## Ta6SnAu intermetallic in No. 200
optB88-vdW results
electronic density of states near the Fermi level (within about 0.4 eV): 1.203 states/eV per atom

## Ta2MoCo8Ni intermetallic in No. 156
PBEsol results
electronic density of states near the Fermi level (within about 0.4 eV): 1.340 states/eV per atom
near-EF spin polarization: -17.44 %
max. atomic spin moment ms: 1.016 μB

## PtAg8 intermetallic in No. 139
vdW-DF3-opt2 results
remark: doubtful: it includes the strain energy of another functional's geometry
E_form: 0.0 eV per atom

## Ti2Co2In intermetallic in No. 127, (100) surface, 10.5 Å thick
HSE06 results
calculated band-gap energy: 0.0 eV

## ZnV2O6 in Amm2, neutral O vacancy (1-fold site), 36-atom cell
r²SCAN results
remark: doubtful
max. atomic spin moment ms: 0.964 μB

## MgMnTeSe in Pmm2
HSE06 results
max. atomic spin moment ms: 4.486 μB

## Rb2AgAuH6 in I4/mmm
LAK results
remark: doubtful
conduction-band effective mass: 0.93 mₑ

## B2 IrAl, Sn_Ir center, 1 in every 16 substituted
HSE06 results
electronic density of states near the Fermi level (within about 0.4 eV): 0.266 states/eV per atom

## In5Ga2P5As2 in No. 44
optPBE-vdW results
calculated largest eigenvalue gap in the neighborhood of the Fermi level: 0.282 eV
calculated HOMO-LUMO energy gap ΔEHL: 0.282 eV

## La6SnBi intermetallic in No. 123
HSE06 results
electronic density of states near the Fermi level (within about 0.4 eV): 1.036 states/eV per atom

## Au3CuIn intermetallic, (100)-cut slab, ca. 8 Å thick, in the ordered crystal's own setting
LDA results
vacuum work function: 4.8 eV

## CrNi2 in I4/mmm, (001) surface, 5.3 Å film
LDA results
vacuum work function: 4.3 eV